DFT results

compound; symmetry; system; theory; remark; log10 of the solubility in F atoms per host atom (100 °C); log10 of the solubility in F atoms per host atom (400 °C); log10 of the solubility in F atoms per host atom (800 °C)
divanadium nitride; P-31m, no. 162; F in an interstitial position (F(i)), under 1 bar each of HF and H2, if no compound forms; r²SCAN; not checked against measurements; -33.2; -20.8; -14.9
VC; Fm-3m; interstitial F, F takes a site of C and pushes that atom out, under 1 bar of F2, if no compound forms; r²SCAN; "not checked against measurements; run without spin, though r2SCAN would give the crystal moments"; -2.3; -2.8; -3.0